We ran r²SCAN with HSE06 band edges on F on O's site in SrCrO4 (I41/a) (remark: further charges may be stable) and found that its unpaired electrons (charge +1) is 0.00 and its unpaired electrons (charge 0) is 1.
We ran r²SCAN with HSE06 band edges on the Cl(O) defect in CaAg2O4 (I41/a, tetragonal) (remark: further charges may be stable) and found that its unpaired electrons (charge +1) is 0.00 and its unpaired electrons (charge 0) is 1.
We ran r²SCAN+rVV10 with HSE06 band edges on the N(S) defect in β-HgS and found that its unpaired electrons (charge +3) is 2 and its unpaired electrons (charge +2) is 1.
When the V(Cl) defect in elpasolite Cs2NaErCl6 is calculated with r²SCAN+rVV10 with HSE06 band edges, the unpaired electrons (charge +1) is 0.00, the unpaired electrons (charge 0) is 1 and the unpaired electrons (charge -1) is 0.00.
When the S(i) defect in Na6MgS4 (P63mc, hexagonal) is calculated with r²SCAN with HSE06 band edges, the unpaired electrons (charge +2) is 0.00, the unpaired electrons (charge +1) is 1, the unpaired electrons (charge 0) is 0.00, the unpaired electrons (charge -1) is 1 and the unpaired electrons (charge -2) is 0.00.
We ran r²SCAN with HSE06 band edges on the Ga(i) defect in Zn2GaPN4 (I-4, tetragonal) and found that its unpaired electrons (charge +3) is 0.00, its unpaired electrons (charge +2) is 1, its unpaired electrons (charge +1) is 0.00 and its unpaired electrons (charge 0) is 1.
When F on O's site in Ra2B5O9I (Pnn2) (site 4c at 0.06 0.28 0.42) is calculated with r²SCAN with HSE06 band edges, the unpaired electrons (charge +1) is 0.00, the unpaired electrons (charge 0) is 1 and the unpaired electrons (charge -1) is 0.00.
We ran r²SCAN with HSE06 band edges on the La(Ca) defect in Ca2PtSnO6 (P21/c, monoclinic) (remark: further charges may be stable) and found that its unpaired electrons (charge +1) is 0.00 and its unpaired electrons (charge 0) is 1.
When the W(Mo) defect in MoO3 (P63/m, hexagonal) is calculated with r²SCAN with HSE06 band edges (remark: further charges may be stable), the unpaired electrons (charge +3) is 1, the unpaired electrons (charge +1) is 1 and the unpaired electrons (charge 0) is 0.00.
We ran r²SCAN with HSE06 band edges on the V(Si) defect in SrSi6N8 (Imm2, orthorhombic) (site 4d at 0 0.37 0.49) and found that its unpaired electrons (charge +2) is 0.00, its unpaired electrons (charge +1) is 1, its unpaired electrons (charge 0) is 2, its unpaired electrons (charge -1) is 1, its unpaired electrons (charge -2) is 0.00 and its unpaired electrons (charge -3) is 1.
We ran r²SCAN with HSE06 band edges on the La(i) defect in La2Ti2O7 (P21, monoclinic) (remark: further charges may be stable) and found that its unpaired electrons (charge +3) is 0.00 and its unpaired electrons (charge +2) is 1.
When the N(O) defect in BaAu2O4 (I41/a, tetragonal) is calculated with r²SCAN with HSE06 band edges, the unpaired electrons (charge +1) is 0.00, the unpaired electrons (charge 0) is 1 and the unpaired electrons (charge -1) is 0.00.
When the Pt(Ba) defect in Ba4PtTi2O10 (Cmce, orthorhombic) (site 8f at 0 0.23 0.1) is calculated with r²SCAN with HSE06 band edges, the unpaired electrons (charge +2) is 0.00, the unpaired electrons (charge +1) is 1, the unpaired electrons (charge 0) is 0.00 and the unpaired electrons (charge -2) is 0.00.
We ran r²SCAN with HSE06 band edges on the Eu(Mg) defect in Mg2Si2As3P (C2, monoclinic) (remark: further charges may be stable) and found that its unpaired electrons (charge +1) is 6 and its unpaired electrons (charge 0) is 7.
When the Sc(Hf) defect in ferroelectric orthorhombic HfO2 is calculated with r²SCAN with HSE06 band edges, the unpaired electrons (charge +1) is 0.00, the unpaired electrons (charge 0) is 1 and the unpaired electrons (charge -1) is 0.00.
We ran r²SCAN with HSE06 band edges on Mn on In's site in In2S3 (R-3c) and found that its unpaired electrons (charge +1) is 3, its unpaired electrons (charge 0) is 4 and its unpaired electrons (charge -1) is 5.
We ran r²SCAN+rVV10 with HSE06 band edges on the V(Cd) defect in Mg3CdTe4 (P-4m2, tetragonal) (remark: further charges may be stable) and found that its unpaired electrons (charge +2) is 0.00, its unpaired electrons (charge -1) is 1 and its unpaired electrons (charge -2) is 0.00.
When the F(Se) defect in orthorhombic GeSe is calculated with r²SCAN+rVV10 with HSE06 band edges, the unpaired electrons (charge +1) is 0.00, the unpaired electrons (charge 0) is 1 and the unpaired electrons (charge -1) is 0.00.
When Sr on Rb's site in Rb2Pd3Se4 (Fddd) is calculated with r²SCAN+rVV10 with HSE06 band edges (remark: further charges may be stable), the unpaired electrons (charge +1) is 0.00 and the unpaired electrons (charge 0) is 1.
We ran r²SCAN with HSE06 band edges on the Cr(Cu) defect in Cu3Ga3SiSe8 (P-4, tetragonal) (site 1a at 0 0 0) and found that its unpaired electrons (charge +1) is 4 and its unpaired electrons (charge 0) is 5.
When the V(Mg) defect in MgSnO3 (R3c, rhombohedral) is calculated with r²SCAN with HSE06 band edges, the unpaired electrons (charge -1) is 1 and the unpaired electrons (charge -2) is 0.00.
When the Cl(O) defect in TiSn2O4 (P42/mbc, tetragonal) (site 8h at 0.1 0.62 0) is calculated with r²SCAN with HSE06 band edges, the unpaired electrons (charge +1) is 0.00 and the unpaired electrons (charge 0) is 1.
When the P(i) defect in fibrous red P (P-1, triclinic) is calculated with r²SCAN+rVV10 with HSE06 band edges, the unpaired electrons (charge +1) is 0.00, the unpaired electrons (charge 0) is 1 and the unpaired electrons (charge -1) is 0.00.
We ran r²SCAN with HSE06 band edges on the V(Al) defect in AgCd2AlS4 (I-42m, tetragonal) (remark: further charges may be stable) and found that its unpaired electrons (charge -3) is 0.00.